Calculated properties

Sr2CoSbO6 (space group R-3, #148), no spin by DFT (PBE) => density 6.13 g/cc, energy of cohesion 4.86 eV/atom